Simulation summary

Task: estimate the r2SCAN-D4/SMD//B3LYP-D4 result for the aqueous cleavage of the W-O bond of WO2(OH)-OWO2OH (a cluster model of WO3) by HF2⁻ with NH4⁺ (3 further explicit waters, etchant at 1 mol/L, its parts already together, a path on which the metal first binds the new group) (remark: this method missed its lab check; includes the metal's uptake of water; the metal may hold too few waters; forms with a further bridge, which can be much lower, were left out).
Answer: relative free energy ΔG of IM1 at 25 °C (bond still intact, new ligand other than water at the metal centre, separated reactants taken as zero) -80.5 kJ mol⁻¹, ΔG(TS2, W–F formation + H transfer) vs. separated reactants at 25 °C -66.4 kJ mol⁻¹, Gibbs free energy of the second intermediate (bond intact, new non-water ligand on the metal) relative to the separated reactants at 25 °C -110.1 kJ mol⁻¹ and free energy of the product complex with respect to the isolated reactants at 25 °C -74.9 kJ mol⁻¹

Task: estimate the r2SCAN-D4/SMD//B3LYP-D4 result for the aqueous cleavage of the Ga-P bond of GaCl2(H2O)-PH2 (a cluster model of GaP) by HCl (3 further explicit waters, etchant at 1 mol/L, its parts already together, a path on which the metal first binds the new group) (remark: this method missed its lab check; includes the metal's uptake of water; the metal may hold too few waters).
Answer: free energy of the first intermediate with respect to the isolated reactants, bond intact and no new non-aqua group on the metal, 25 °C -9.4 kJ mol⁻¹

Q: What does ωB97M-V/SMD//B3LYP-D4 give for the aqueous cleavage of the In-N bond of [In(OH)3-NH2]⁻ (a cluster model of InN in an alkali) by HF2⁻ (3 further explicit waters, etchant at 1 mol/L, a path on which the metal first binds the new group) (remark: this method missed its lab check; continuum solvation is poor at so high a charge; includes the metal's uptake of water; the metal may hold too few waters)?
A: The relative free energy ΔG of IM1 at 25 °C (bond still intact, new ligand other than water at the metal centre, separated reactants taken as zero) is -70.8 kJ mol⁻¹.

Task: estimate the ωB97M-V/SMD//B3LYP-D4 result for H3PO4-mediated Si–O bond scission in the SiO2 model cluster Si(OSiH3)(OH)F-OSiH3 in water (3 added explicit waters, c(etchant) = 1 mol/L, along the associative path) (remark: this method missed its lab check; a structure keeps a stray imaginary mode).
Answer: Gibbs free energy of the first intermediate (adduct) relative to the separated reactants at 25 °C 32.1 kJ mol⁻¹

Task: estimate the ωB97M-V/C-PCM//B3LYP-D4 result for the aqueous-phase oxidation of In(OH)2(H2O)-AsH2 (a model cluster for InAs) with Cl2 at the In-As bond (multistep oxidation in 1 M etchant with 3 extra explicit solvent waters) (remark: this method missed its lab check; includes the metal's uptake of water; the metal may hold too few waters).
Answer: Gibbs energy of the first intermediate relative to the separated reactants (with the bond whole and a new group other than water on the metal after the oxidant has split, 25 °C) -260.5 kJ/mol and Gibbs energy of the second intermediate relative to the separated reactants (with the bond whole and a new group other than water on the metal after the oxidant has split, 25 °C) -254.0 kJ/mol